Simulation summary

Ca2Mn3ReO16 (Cm); r²SCAN+D3(BJ); mixing enthalpy with respect to P-3m1 CaMn2O8 and P-3m1 CaRe2O8: 0.796 meV atom⁻¹